At the DFT-r2SCAN level, Ba4SrPa3O12 in Im-3m, #229 shows an electrons per atom (filled shells, O 2p) of 4.9 and a band centre from the Fermi level (filled shells, O 2p) of -5.56 eV.

At the r2SCAN+U level, Ra2YUO6 in I4/m, #87 shows an electron effective mass of 4.20 m_e.